DFT results

At the GGA-PBE level, monoclinic HoCs3Te3 (C2/m) shows an energy of formation of -1.23 eV/atom.
At the r²SCAN level, orthorhombic BiAuLi2 (Cmcm) shows an energy of formation of -0.46 eV/atom.
At the r²SCAN+U level, triclinic WMn2F7 (P-1) shows an energy of formation of -2.70 eV/atom.
According to HSE, rhombohedral Tc2CaBaO6 (R32) has an energy of formation of -2.22 eV/atom.
At the r²SCAN level, Nd2O2Se (P-3m1) shows an energy of formation of -3.32 eV/atom.
According to r²SCAN+rVV10, monoclinic LaAsTe (P2_1/m) has an energy of formation of -1.50 eV/atom.
According to GGA-PBE, TiCuB (Cmcm) has an energy of formation of -0.61 eV/atom.
According to HSE, K2UTcO6 (Fm-3m) has an energy of formation of -2.41 eV/atom.
At the r²SCAN level, tetragonal ordered PdSe0.75S0.25 (P4_2/nmc) shows an energy of formation of -0.38 eV/atom.
At the r²SCAN+rVV10 level, PbPt2I6 (P-1) shows an energy of formation of -0.26 eV/atom.
At the r²SCAN+U level, tetragonal RuCrO4 (I4_1md) shows an energy of formation of -1.70 eV/atom.
According to r²SCAN+D4, rhombohedral P5Cl3O9 (R3m) has an energy of formation of -1.74 eV/atom.
At the GGA-PBE level, half-Heusler SnAuSc (F-43m) (spin polarization neglected) shows an energy of formation of -0.77 eV/atom.
According to r²SCAN, Cu2O(SO4) (C2/m) has an energy of formation of -1.09 eV/atom. Experimentally, it has a formation enthalpy of -223.8 kcal/mol (single crystal, 298 K).
According to r²SCAN, Zr2AsTe (P63/mmc) has an energy of formation of -1.19 eV/atom.
According to GGA-PBE, cubic CaBa2Cl6 (Fm-3m) has an energy of formation of -2.37 eV/atom.